Computed values

BiRhI6 (space group C2, #5), -2.25% uniaxial strain along [100], other dimensions held; r2SCAN+D3(BJ); average nearest-neighbor distance ⟨d_NN⟩: 2.740 Å; min. I–1NN distance: 2.688 Å; longest center-to-vertex distance in the I coordination polyhedron: 3.043 Å
ZrHfNiSi3 (space group Amm2, #38); MS-B86bl; ΔH_f: -0.47 eV per atom
MgO (space group P4_2/mnm, #136), -1% uniaxial strain along [110]; GLLB-SC; calculated energy band gap: 7.11 eV; vs measured: unstrained MgO (rock salt, Fm-3m): band gap = 7.7 eV
SrYCuS3 (space group Cmcm, #63); PET-OMat-S (machine-learned potential) (remark: without LO-TO splitting); top zone-centre optical mode: 296 cm⁻¹
K2CdThTe3S (space group Pm); PET-MAD-S 1.6+D3(BJ) (machine-learned potential) (remark: doubtful: the cell and its end members may not have kept one structure); energy relative to the composition-weighted average of K2CdThTe4 and K2CdThS4 in their P2/m forms: 16.02 meV atom⁻¹
In2Ga2N3Sb (space group R3m), at 4 GPa; AM05; DOS near E_F (about ±0.2 eV): 0.135 states/eV per atom
K2La2SSe3 (space group P3m1, #156); PBEsol; calculated energy band gap: 2.22 eV
Pb4SiGe3 (space group P3m1, #156), -1.5% biaxial strain in the (10-10) plane; r2SCAN; DOS near E_F (about ±0.2 eV): 0.126 states/eV per atom; ΔE vs. the undeformed cell: 3.865 meV atom⁻¹; average in-plane normal stress (+ tensile, − compressive): -1.379 GPa